Calculated properties

Calculations on Mn5Co6Si in Immm, orthorhombic ((001) biaxial strain, ε = +3%) with PBEsol yield a spin polarisation in the vicinity of the Fermi level of 68.25 %, a largest single-site spin moment (m_max) of 2.754 Bohr magnetons and a mean in-plane stress (negative in compression) of 11.59 GPa.

Calculations on FeIn4 in Im-3m, cubic with r2SCAN yield a spin polarisation in the vicinity of the Fermi level of 13.63 %, a single-crystal elastic constant C11 of 120.2 GPa, a single-crystal elastic constant C12 of 27.24 GPa and a largest single-site spin moment (m_max) of 2.485 Bohr magnetons.

Calculations on Ni2AgCu5 in C2/m, monoclinic with PBEsol yield a spin polarisation in the vicinity of the Fermi level of -5.52 % and a largest single-site spin moment (m_max) of 0.099 Bohr magnetons.

Calculations on SrNi3O4 in P4/mmm with PBEsol (remark: doubtful) yield a spin polarisation in the vicinity of the Fermi level of -45.37 %.